Relaxed structures from a DFT study of Al on Si's site next to C on Si's site in SiC (P63mc)

They can include metastable forms and reference structures, such as a clean host or a free molecule. Learned potentials proposed many of the starting structures, and made any amorphous part.

A periodic cell (AlC201Si198, net moment 1 μB), relaxed in DD-r2SCAN (15.1% exact exchange):
400
Lattice="15.3472 0 0 -7.6736 13.291 0 0 0 20.0951" pbc="T T T"
Si 9.207 0 0
Si 12.278 0 -0.001
Si 1.534 2.658 -0.002
Si 4.603 2.658 -0.002
Si 7.672 2.658 -0.001
Si 10.743 2.658 0
Si -3.069 5.317 -0.001
Si 0 5.316 0
Si 3.069 5.316 0.001
Si 6.138 5.316 0
Si 9.208 5.317 0
Si -1.535 7.976 0
Si 1.534 7.975 0.001
Si 4.604 7.975 0.001
Si 7.673 7.976 -0.001
Si -0.001 10.634 0
Si 3.069 10.633 0
Si 6.139 10.633 -0.001
C -0.001 0 1.882
C 3.069 -0.001 1.883
C 6.138 0 1.883
C 9.207 -0.001 1.885
C 12.279 0 1.884
C -1.534 2.657 1.884
C 1.534 2.657 1.884
C 4.604 2.657 1.884
C 7.672 2.657 1.884
C 10.743 2.658 1.884
C -3.069 5.316 1.884
C 0 5.315 1.885
C 3.069 5.314 1.888
C 6.137 5.315 1.886
C 9.208 5.317 1.884
C -4.605 7.975 1.883
C -1.535 7.975 1.885
C 1.534 7.973 1.885
C 4.604 7.974 1.886
C 7.673 7.975 1.885
C -3.071 10.633 1.883
C -0.001 10.633 1.886
C 3.07 10.632 1.884
C 6.139 10.633 1.885
C 9.207 10.632 1.881
Si 0 1.771 2.513
Si 3.069 1.772 2.51
Si 6.138 1.77 2.514
Si 9.208 1.772 2.512
Si 12.278 1.772 2.512
Si -1.535 4.43 2.513
Si 1.534 4.428 2.516
Si 4.604 4.427 2.516
Si 7.673 4.43 2.512
Si 10.743 4.43 2.512
Si -3.07 7.089 2.512
Si -0.001 7.088 2.514
Si 3.069 7.087 2.514
Si 6.139 7.087 2.514
Si 9.208 7.089 2.512
Si -4.606 9.747 2.511
Si -1.537 9.747 2.515
Si 1.535 9.746 2.512
Si 4.604 9.746 2.513
Si 7.674 9.747 2.514
Si -6.141 12.403 2.508
Si -3.068 12.404 2.51
Si -0.002 12.406 2.516
Si 3.07 12.405 2.512
Si 6.14 12.405 2.514
C 0.001 1.77 4.406
C 3.069 1.77 4.401
C 6.138 1.77 4.407
C 9.209 1.772 4.402
C 12.278 1.772 4.403
C -1.535 4.429 4.403
C 1.534 4.425 4.409
C 4.604 4.423 4.411
C 7.674 4.431 4.401
C 10.743 4.43 4.402
C -3.07 7.088 4.403
C -0.001 7.087 4.406
C 3.07 7.085 4.405
C 6.139 7.086 4.406
C 9.208 7.088 4.402
C -4.607 9.747 4.402
C -1.539 9.748 4.407
C 1.535 9.745 4.402
C 4.605 9.745 4.404
C 7.676 9.747 4.408
C -6.142 12.402 4.397
C -3.069 12.404 4.401
C -0.004 12.407 4.409
C 3.071 12.404 4.402
C 6.142 12.405 4.407
Si 0.004 0 5.03
Si 6.134 0 5.036
Si 9.21 0 5.023
Si 12.279 0 5.025
Si 4.603 2.647 5.03
Si -1.535 2.657 5.024
Si 1.535 2.65 5.031
Si 7.675 2.66 5.022
Si 10.743 2.658 5.024
Si -3.07 5.316 5.024
Si -0.001 5.314 5.026
Si 3.069 5.312 5.027
Si 6.14 5.312 5.027
Si 9.208 5.317 5.023
Si -4.606 7.974 5.023
Si -1.537 7.975 5.027
Si 1.534 7.973 5.024
Si 4.604 7.973 5.025
Si 7.674 7.973 5.026
Si -6.136 10.634 5.031
Si -3.078 10.634 5.029
Si 0 10.632 5.023
Si 3.07 10.632 5.024
Si 6.14 10.632 5.026
Si -4.608 13.285 5.004
C 0.011 0 6.921
C 6.129 0 6.937
C 9.211 -0.001 6.902
C 12.283 0 6.909
C 1.539 2.643 6.925
C 4.599 2.639 6.929
C -1.532 2.657 6.908
C 7.674 2.663 6.9
C 10.744 2.659 6.908
C -3.069 5.317 6.908
C 0.001 5.311 6.912
C 3.07 5.31 6.912
C 6.138 5.308 6.914
C 9.209 5.318 6.906
C -1.539 7.977 6.912
C 1.535 7.972 6.908
C 4.604 7.972 6.91
C 7.675 7.975 6.912
C 10.741 7.976 6.906
C -6.134 10.64 6.923
C -3.086 10.639 6.915
C 0.002 10.63 6.901
C 3.07 10.632 6.908
C 6.139 10.632 6.91
C -4.616 13.281 6.874
Si 4.554 0.85 7.543
Si 7.685 0.897 7.542
Si 10.747 0.886 7.537
Si 13.822 0.886 7.537
Si 0.004 3.536 7.538
Si 3.068 3.539 7.543
Si 6.138 3.53 7.54
Si 9.209 3.547 7.538
Si 12.28 3.544 7.536
Si -1.536 6.203 7.538
Si 1.535 6.199 7.537
Si 4.605 6.199 7.539
Si 7.675 6.2 7.538
Si 10.743 6.205 7.536
Si -3.078 8.867 7.539
Si 0 8.86 7.537
Si 3.069 8.86 7.537
Si 6.139 8.86 7.538
Si 9.212 8.866 7.539
Si -1.539 11.5 7.542
Si 1.533 11.52 7.535
Si 4.605 11.519 7.537
Si 7.672 11.517 7.543
Si 1.562 0.863 7.56
Si -4.608 11.552 7.563
C 7.735 0.938 9.392
C 10.768 0.888 9.426
C 13.853 0.885 9.426
C 0.021 3.517 9.428
C 3.067 3.546 9.432
C 6.123 3.507 9.431
C 12.287 3.545 9.426
C 9.218 3.562 9.428
C -1.532 6.204 9.427
C 1.538 6.197 9.427
C 4.606 6.2 9.429
C 7.674 6.203 9.428
C 10.745 6.211 9.427
C -3.095 8.884 9.428
C 0.004 8.853 9.426
C 3.071 8.86 9.427
C 6.139 8.861 9.427
C 9.222 8.892 9.427
C -1.545 11.444 9.391
C 1.533 11.523 9.424
C 4.606 11.519 9.427
C 7.668 11.515 9.43
C 1.683 0.793 9.487
C 4.268 0.833 9.461
C -4.612 11.717 9.49
Si 9.215 0.012 10.041
Si 12.299 -0.001 10.048
Si -1.526 2.655 10.049
Si 7.692 2.658 10.046
Si 10.749 2.662 10.046
Si -3.068 5.319 10.047
Si 0.007 5.307 10.048
Si 9.215 5.324 10.049
Si -4.606 7.982 10.049
Si -1.543 7.988 10.046
Si 1.537 7.973 10.049
Si 4.606 7.975 10.049
Si 7.679 7.986 10.048
Si -0.004 10.632 10.043
Si 3.067 10.636 10.047
Si 6.137 10.631 10.05
Si 1.565 2.623 10.059
Si 4.577 2.639 10.086
Si 3.075 5.322 10.056
Si 6.135 5.305 10.05
Si -6.127 10.681 10.055
Si -3.08 10.676 10.05
Si -7.634 13.272 10.058
C -4.616 13.284 10.059
Al -1.494 13.268 10.06
C 3.064 0.001 11.728
C 9.207 0.004 11.929
C 12.281 0.001 11.931
C 15.345 0 11.931
C -1.533 2.659 11.931
C 1.535 2.66 11.932
C 4.606 2.663 11.946
C 7.676 2.662 11.934
C 10.745 2.661 11.931
C -3.069 5.319 11.931
C 0.001 5.316 11.93
C 3.07 5.319 11.934
C 6.139 5.315 11.933
C 9.21 5.321 11.933
C -4.605 7.978 11.932
C -1.537 7.979 11.93
C 1.534 7.977 11.932
C 4.604 7.976 11.932
C 7.675 7.978 11.931
C -6.141 10.634 11.93
C -3.07 10.637 11.929
C -0.003 10.639 11.929
C 3.068 10.635 11.93
C 6.137 10.633 11.932
C 6.128 0.016 12.004
Si 3.068 1.754 12.514
Si -6.125 12.414 12.51
Si -3.079 12.42 12.517
Si -0.001 1.772 12.557
Si 6.145 1.772 12.575
Si 9.209 1.775 12.56
Si 12.278 1.774 12.559
Si -1.535 4.432 12.559
Si 1.535 4.432 12.56
Si 4.604 4.435 12.567
Si 7.677 4.431 12.561
Si 10.744 4.433 12.56
Si -3.07 7.092 12.559
Si -0.002 7.091 12.557
Si 3.069 7.092 12.563
Si 6.14 7.09 12.559
Si 9.209 7.092 12.561
Si 4.602 9.748 12.56
Si 7.673 9.749 12.558
Si -4.603 9.751 12.555
Si -1.536 9.754 12.556
Si 1.531 9.752 12.559
Si -0.007 12.413 12.565
Si 3.067 12.409 12.557
Si 6.139 12.404 12.56
C -0.001 1.774 14.444
C 3.07 1.757 14.419
C 12.278 1.773 14.449
C -1.535 4.432 14.449
C 1.536 4.43 14.448
C -3.07 7.09 14.449
C -0.001 7.09 14.448
C 6.139 7.09 14.449
C -4.605 9.746 14.444
C 1.534 9.749 14.449
C 4.603 9.748 14.45
C 7.674 9.75 14.448
C -1.537 9.751 14.448
C -6.127 12.414 14.416
C -3.091 12.411 14.427
C 3.07 12.407 14.448
C 6.14 12.406 14.448
C 6.141 1.785 14.461
C 9.208 1.774 14.452
C 4.602 4.433 14.453
C 7.675 4.434 14.452
C 10.743 4.432 14.451
C 3.069 7.09 14.451
C 9.208 7.091 14.451
C 0.003 12.405 14.456
Si 0.006 0.001 15.057
Si 3.068 -0.001 15.065
Si 6.131 0.003 15.055
Si 9.208 0.002 15.072
Si 12.278 0.001 15.069
Si -1.535 2.66 15.069
Si 1.538 2.654 15.058
Si 4.602 2.656 15.063
Si 7.675 2.663 15.076
Si 10.743 2.659 15.071
Si -3.069 5.318 15.07
Si 0 5.318 15.07
Si 3.068 5.318 15.072
Si 6.139 5.318 15.072
Si 9.209 5.319 15.072
Si -4.604 7.977 15.069
Si -1.536 7.979 15.069
Si 1.533 7.977 15.07
Si 4.604 7.976 15.071
Si 7.674 7.977 15.07
Si -6.136 10.639 15.056
Si -3.075 10.64 15.059
Si -0.001 10.635 15.071
Si 3.068 10.635 15.07
Si 6.139 10.634 15.07
C 0.003 -0.001 16.945
C 3.067 0.002 16.95
C 6.135 0 16.947
C 1.537 2.657 16.946
C -6.139 10.638 16.945
C -3.07 10.636 16.948
C 9.209 0.001 16.956
C 12.278 0.001 16.954
C -1.534 2.659 16.953
C 4.599 2.658 16.95
C 7.674 2.66 16.958
C 10.743 2.659 16.956
C -3.069 5.318 16.955
C 0 5.318 16.954
C 3.068 5.318 16.956
C 6.138 5.318 16.956
C 9.208 5.318 16.956
C -4.604 7.977 16.953
C -1.535 7.976 16.954
C 1.534 7.976 16.955
C 4.604 7.975 16.956
C 7.673 7.976 16.954
C -0.001 10.633 16.956
C 3.069 10.634 16.955
C 6.138 10.634 16.954
Si 1.535 0.887 17.579
Si 4.602 0.886 17.579
Si 7.671 0.886 17.58
Si 10.743 0.887 17.584
Si 13.814 0.886 17.578
Si 0.002 3.544 17.579
Si 3.068 3.545 17.581
Si 6.137 3.544 17.581
Si 9.209 3.545 17.585
Si 12.278 3.545 17.583
Si -1.535 6.204 17.583
Si 1.534 6.204 17.584
Si 4.603 6.203 17.584
Si 7.673 6.204 17.584
Si 10.743 6.204 17.583
Si -3.07 8.864 17.58
Si -0.001 8.862 17.584
Si 3.069 8.862 17.584
Si 6.138 8.862 17.583
Si 9.208 8.864 17.578
Si -4.605 11.521 17.578
Si -1.536 11.521 17.579
Si 1.534 11.52 17.584
Si 4.604 11.52 17.583
Si 7.674 11.52 17.578
C 1.534 0.887 19.471
C 4.603 0.886 19.471
C 7.672 0.886 19.472
C 10.743 0.886 19.475
C 13.813 0.886 19.47
C 0.001 3.544 19.471
C 3.068 3.544 19.473
C 6.137 3.544 19.473
C 9.208 3.545 19.475
C 12.278 3.545 19.474
C -1.534 6.203 19.474
C 1.535 6.203 19.475
C 4.603 6.203 19.475
C 7.673 6.203 19.475
C 10.743 6.203 19.473
C -3.07 8.862 19.471
C 0 8.861 19.475
C 3.069 8.861 19.474
C 6.138 8.861 19.474
C 9.208 8.862 19.47
C -4.605 11.519 19.47
C -1.536 11.519 19.472
C 1.534 11.519 19.475
C 4.604 11.519 19.474
C 7.673 11.52 19.47
Si 0 0 20.092
Si 3.069 0 20.092
Si 6.138 0 20.093
Si -1.534 2.658 20.093
Si -4.604 7.976 20.093
Si -6.139 10.633 20.091
Si -3.07 10.633 20.092

A periodic cell (AlC201Si198, charge -1), relaxed in DD-r2SCAN (15.1% exact exchange):
400
Lattice="15.3472 0 0 -7.6736 13.291 0 0 0 20.0951" pbc="T T T"
Si 6.138 0 -0.001
Si 9.207 0 0.001
Si 12.278 0 0
Si -1.534 2.658 -0.001
Si 1.534 2.658 -0.001
Si 4.603 2.657 -0.001
Si 7.672 2.657 -0.001
Si 10.743 2.658 0.001
Si -3.069 5.317 0
Si 0 5.316 0
Si 3.069 5.315 0.001
Si 6.138 5.316 0
Si 9.208 5.317 0
Si -4.604 7.976 -0.002
Si -1.535 7.976 0.001
Si 1.534 7.975 0.001
Si 4.604 7.975 0.001
Si 7.674 7.976 -0.001
Si -3.07 10.634 -0.001
Si -0.001 10.634 0.001
Si 3.069 10.633 0
Si 6.139 10.634 0
C 0 0 1.883
C 3.069 0 1.883
C 6.138 0.001 1.883
C 9.207 0 1.885
C 12.279 0 1.884
C -1.534 2.658 1.884
C 1.534 2.658 1.884
C 4.604 2.658 1.884
C 7.672 2.658 1.884
C 10.743 2.658 1.884
C -3.07 5.317 1.884
C 0 5.316 1.886
C 3.069 5.315 1.887
C 6.138 5.316 1.884
C 9.208 5.317 1.883
C -4.605 7.976 1.883
C -1.535 7.976 1.885
C 1.534 7.974 1.885
C 4.604 7.974 1.885
C 7.673 7.976 1.884
C -6.139 10.633 1.882
C -3.07 10.634 1.883
C -0.002 10.634 1.887
C 3.07 10.633 1.884
C 6.14 10.633 1.886
Si 0.001 1.771 2.516
Si 3.069 1.773 2.514
Si 6.137 1.771 2.518
Si 9.208 1.772 2.515
Si 12.278 1.772 2.514
Si -1.535 4.43 2.514
Si 1.534 4.428 2.518
Si 4.604 4.428 2.517
Si 7.673 4.43 2.513
Si 10.743 4.43 2.514
Si -3.07 7.089 2.514
Si -0.001 7.089 2.516
Si 3.069 7.088 2.515
Si 6.139 7.088 2.515
Si 9.208 7.089 2.514
Si -4.605 9.748 2.514
Si -1.537 9.748 2.518
Si 1.534 9.747 2.514
Si 4.605 9.747 2.515
Si 7.675 9.748 2.516
Si -6.14 12.404 2.512
Si -3.068 12.406 2.516
Si -0.003 12.407 2.52
Si 3.069 12.405 2.514
Si 6.14 12.406 2.516
C 0.001 1.771 4.407
C 3.068 1.772 4.401
C 6.137 1.771 4.407
C 9.208 1.772 4.402
C 12.278 1.772 4.403
C -1.535 4.43 4.404
C 1.534 4.426 4.41
C 4.604 4.426 4.408
C 7.673 4.431 4.401
C 10.743 4.43 4.403
C -3.07 7.089 4.404
C -0.001 7.088 4.406
C 3.069 7.087 4.404
C 6.14 7.088 4.405
C 9.208 7.089 4.402
C -4.606 9.748 4.403
C -1.539 9.749 4.408
C 1.535 9.747 4.402
C 4.606 9.747 4.404
C 7.677 9.748 4.408
C -6.141 12.404 4.399
C -3.07 12.406 4.403
C -0.005 12.408 4.41
C 3.071 12.405 4.402
C 6.142 12.407 4.408
Si 0.006 0.001 5.035
Si 3.068 -0.001 5.017
Si 9.208 0 5.028
Si 12.279 0 5.028
Si -1.535 2.657 5.027
Si 1.537 2.651 5.037
Si 4.603 2.651 5.038
Si 7.672 2.659 5.027
Si 10.741 2.658 5.027
Si -3.07 5.317 5.026
Si 0 5.315 5.029
Si 3.07 5.314 5.029
Si 6.139 5.313 5.029
Si 9.207 5.317 5.025
Si -4.605 7.976 5.026
Si -1.537 7.977 5.03
Si 1.535 7.975 5.027
Si 4.605 7.974 5.027
Si 7.675 7.975 5.028
Si -6.135 10.637 5.035
Si -3.076 10.638 5.036
Si -0.001 10.634 5.029
Si 3.069 10.633 5.026
Si 6.14 10.633 5.028
Si 6.132 0.003 5.05
C 0.011 0.002 6.923
C 6.124 0.004 6.938
C 9.211 -0.001 6.903
C 12.283 0.001 6.91
C 1.538 2.645 6.926
C 4.598 2.646 6.922
C -1.534 2.657 6.909
C 7.673 2.662 6.9
C 10.743 2.658 6.909
C -3.07 5.317 6.909
C 0 5.313 6.913
C 3.069 5.314 6.91
C 6.138 5.311 6.912
C 9.208 5.318 6.907
C -4.606 7.977 6.907
C -1.539 7.978 6.913
C 1.535 7.973 6.908
C 4.605 7.973 6.909
C 7.676 7.976 6.912
C -6.132 10.642 6.924
C -3.084 10.642 6.917
C 0.003 10.631 6.902
C 3.071 10.632 6.908
C 6.14 10.633 6.91
C -4.612 13.289 6.88
Si 10.744 0.885 7.541
Si 13.822 0.885 7.54
Si 0.004 3.536 7.541
Si 3.071 3.542 7.549
Si 6.133 3.529 7.541
Si 9.205 3.545 7.54
Si 12.278 3.544 7.538
Si -1.536 6.204 7.54
Si 1.535 6.202 7.54
Si 4.604 6.199 7.539
Si 7.673 6.2 7.539
Si 10.742 6.206 7.538
Si -3.077 8.872 7.543
Si 0.001 8.863 7.541
Si 3.069 8.861 7.538
Si 6.14 8.86 7.538
Si 9.213 8.869 7.54
Si 1.532 11.521 7.538
Si 4.605 11.519 7.539
Si 7.674 11.519 7.545
Si 1.568 0.864 7.571
Si 4.553 0.867 7.59
Si 7.676 0.892 7.552
Si -1.535 11.509 7.556
Si -4.604 11.562 7.569
C 7.727 0.926 9.399
C 10.764 0.885 9.429
C 13.848 0.885 9.428
C 0.016 3.517 9.428
C 6.116 3.505 9.427
C 12.283 3.544 9.427
C 3.061 3.561 9.434
C 9.212 3.559 9.428
C -1.535 6.203 9.428
C 1.535 6.201 9.428
C 4.604 6.2 9.428
C 7.671 6.202 9.428
C 10.742 6.209 9.427
C 0.009 8.848 9.429
C -3.096 8.883 9.429
C 3.071 8.859 9.428
C 6.139 8.861 9.427
C 9.222 8.892 9.428
C -1.528 11.433 9.399
C 1.535 11.519 9.426
C 4.607 11.518 9.427
C 7.668 11.516 9.431
C 1.682 0.786 9.496
C 4.347 0.819 9.472
C -4.609 11.721 9.491
C 3.051 0.018 10.039
Si 9.199 0.011 10.038
Si 12.296 0.001 10.047
Si 4.552 2.602 10.048
Si 7.678 2.645 10.04
Si -1.527 2.654 10.047
Si 10.743 2.658 10.045
Si -3.07 5.318 10.047
Si 0.006 5.307 10.046
Si 3.067 5.317 10.05
Si 6.13 5.294 10.045
Si 9.211 5.32 10.047
Si -4.605 7.983 10.048
Si -1.542 7.99 10.044
Si 1.534 7.971 10.047
Si 4.605 7.972 10.047
Si 7.679 7.985 10.046
Si -0.011 10.63 10.04
Si 3.065 10.636 10.046
Si 6.139 10.632 10.049
Si -3.072 10.686 10.045
Al -1.583 13.288 10.038
Si 1.567 2.622 10.053
Si -6.12 10.686 10.052
Si -7.63 13.279 10.055
C 3.065 0.004 11.725
C 9.208 0.001 11.931
C 12.282 0 11.932
C 15.344 -0.001 11.932
C -1.535 2.658 11.931
C 1.533 2.66 11.931
C 4.603 2.658 11.932
C 7.674 2.659 11.932
C 10.743 2.659 11.932
C -3.07 5.318 11.932
C 0 5.316 11.93
C 3.069 5.319 11.933
C 6.138 5.313 11.93
C 9.208 5.319 11.933
C -4.606 7.977 11.932
C -1.537 7.979 11.93
C 1.536 7.975 11.933
C 4.604 7.974 11.932
C 7.675 7.976 11.93
C -6.14 10.634 11.93
C -3.069 10.637 11.929
C 0.001 10.634 11.931
C 3.07 10.633 11.931
C 6.138 10.632 11.932
C 6.142 0.004 12.012
Si 3.072 1.752 12.506
Si -6.119 12.418 12.505
Si -3.073 12.425 12.508
Si 0.001 1.772 12.554
Si 6.139 1.76 12.561
Si 9.204 1.77 12.556
Si 12.277 1.772 12.557
Si -1.535 4.431 12.557
Si 1.536 4.429 12.556
Si 4.602 4.424 12.555
Si 7.673 4.425 12.556
Si 10.742 4.43 12.558
Si -3.07 7.092 12.557
Si -0.002 7.091 12.555
Si 3.069 7.089 12.56
Si 6.139 7.086 12.555
Si 9.209 7.09 12.559
Si 4.603 9.747 12.558
Si 7.675 9.75 12.556
Si -4.6 9.753 12.552
Si -1.535 9.756 12.553
Si 1.53 9.75 12.557
Si -0.012 12.412 12.562
Si 3.065 12.408 12.554
Si 6.14 12.404 12.558
C -0.002 1.773 14.444
C 3.069 1.756 14.418
C 12.277 1.772 14.449
C -1.535 4.431 14.449
C 1.535 4.429 14.448
C 4.602 4.43 14.448
C -3.07 7.09 14.449
C -0.001 7.089 14.448
C 6.139 7.089 14.448
C -4.605 9.745 14.444
C 7.674 9.749 14.447
C -1.536 9.751 14.448
C -6.127 12.414 14.416
C -3.092 12.41 14.427
C 3.071 12.405 14.449
C 6.14 12.405 14.449
C 6.14 1.784 14.458
C 9.208 1.772 14.451
C 7.674 4.432 14.45
C 10.743 4.431 14.45
C 3.069 7.089 14.451
C 9.208 7.089 14.45
C 1.535 9.746 14.451
C 4.604 9.747 14.45
C 0.007 12.401 14.46
Si 6.132 0.001 15.048
Si 0.007 0 15.054
Si 3.069 -0.001 15.061
Si 12.278 0 15.068
Si -1.535 2.658 15.067
Si 1.539 2.652 15.054
Si 4.602 2.654 15.058
Si 7.672 2.66 15.071
Si 10.741 2.657 15.069
Si -3.07 5.318 15.069
Si 0.001 5.317 15.067
Si 3.07 5.316 15.068
Si 6.138 5.315 15.067
Si 9.207 5.317 15.069
Si -4.604 7.977 15.067
Si -1.535 7.979 15.067
Si 1.534 7.976 15.069
Si 4.604 7.975 15.069
Si 7.674 7.976 15.067
Si -6.135 10.639 15.053
Si -3.074 10.641 15.056
Si 0 10.635 15.071
Si 3.069 10.634 15.068
Si 6.139 10.633 15.068
Si 1.534 13.29 15.071
C 0.003 -0.001 16.945
C 3.067 0.001 16.95
C 6.135 -0.001 16.945
C 1.537 2.657 16.946
C 4.599 2.658 16.949
C -6.139 10.637 16.944
C -3.07 10.636 16.948
C 9.21 0.001 16.958
C 12.278 0 16.954
C -1.534 2.658 16.953
C 7.674 2.659 16.957
C 10.743 2.659 16.956
C -3.069 5.317 16.955
C 0 5.317 16.954
C 3.069 5.317 16.954
C 6.138 5.317 16.954
C 9.208 5.317 16.955
C -4.604 7.976 16.953
C -1.535 7.975 16.954
C 1.534 7.975 16.956
C 4.604 7.975 16.955
C 7.673 7.976 16.954
C 0 10.631 16.958
C 3.069 10.633 16.955
C 6.139 10.633 16.954
Si 1.536 0.886 17.578
Si 4.603 0.885 17.577
Si 7.671 0.885 17.578
Si 10.743 0.886 17.584
Si 13.814 0.885 17.578
Si 0.002 3.544 17.578
Si 3.069 3.543 17.58
Si 6.136 3.543 17.579
Si 9.208 3.544 17.584
Si 12.278 3.544 17.582
Si -1.535 6.204 17.582
Si 1.535 6.203 17.583
Si 4.603 6.202 17.583
Si 7.673 6.203 17.582
Si 10.743 6.204 17.582
Si -3.069 8.864 17.579
Si -0.001 8.862 17.584
Si 3.069 8.861 17.583
Si 6.139 8.861 17.582
Si 9.208 8.864 17.577
Si -4.604 11.521 17.577
Si -1.536 11.521 17.578
Si 1.534 11.519 17.584
Si 4.604 11.519 17.582
Si 7.675 11.52 17.578
C 1.534 0.887 19.471
C 4.603 0.886 19.471
C 7.672 0.885 19.472
C 10.743 0.886 19.475
C 13.813 0.886 19.47
C 0.001 3.544 19.471
C 3.068 3.544 19.472
C 6.137 3.544 19.472
C 9.208 3.545 19.475
C 12.278 3.545 19.474
C -1.534 6.203 19.474
C 1.535 6.202 19.474
C 4.603 6.202 19.474
C 7.673 6.203 19.474
C 10.743 6.203 19.473
C -3.069 8.862 19.472
C 0 8.861 19.476
C 3.069 8.861 19.474
C 6.138 8.861 19.474
C 9.208 8.862 19.47
C -4.605 11.519 19.47
C -1.536 11.52 19.472
C 1.534 11.519 19.475
C 4.604 11.519 19.474
C 7.674 11.52 19.47
Si 0 0.001 20.093
Si 3.069 0 20.093
Si -6.139 10.634 20.093
